DFT results

[DFT-r2SCAN] YRuB2 (space group Pnma): density of states at the Fermi level = 0.63 per eV per atom
[r2SCAN+rVV10] La3Sc2Se7 (space group C2/m, #12): density of states at the Fermi level = 0.14 per eV per atom
[DFT-r2SCAN] La6RhAu2C (space group P2_1/c, #14): density of states at the Fermi level = 0.94 per eV per atom
[r2SCAN+rVV10] Na3Sn4Cl12 (space group Im-3, #204): density of states at the Fermi level = 0.16 per eV per atom
[DFT-r2SCAN] SrNiGa2 (space group Cmcm): density of states at the Fermi level = 0.48 per eV per atom
[DFT-r2SCAN] Sr2TiPd4Sb3 (space group P-4m2): density of states at the Fermi level = 0.50 per eV per atom
[DFT-r2SCAN] Ba2Pd3AgGa4 (space group P-4m2, #115): density of states at the Fermi level = 0.54 per eV per atom
[DFT-r2SCAN] Y4ScAl2 (space group R-3m, #166): density of states at the Fermi level = 1.01 per eV per atom
[DFT-r2SCAN] Pt3Ge2 (space group Pnma, #62): density of states at the Fermi level = 0.30 per eV per atom
[DFT-r2SCAN] Ti3Co2Al (space group P4/mmm, #123): density of states at the Fermi level = 0.56 per eV per atom
[DFT-r2SCAN] Sr2NiIr3Ge4 (space group P-4m2, #115): density of states at the Fermi level = 0.56 per eV per atom
[DFT-r2SCAN] SrIrSiN (space group P4/nmm, #129): density of states at the Fermi level = 0.096 per eV per atom